Simulation summary

When Ca1 Cr1 O4 in No. 141 ((001) in-plane biaxial strain of -1.5%) is calculated with DFT-LDA, the theoretical smallest direct gap is 2.150 eV.
We ran HSE06@PBE on C2 In1 Nb1 in No. 186 ((0001) in-plane biaxial strain of -4.5%) and found that its theoretical smallest direct gap is 2.044 eV.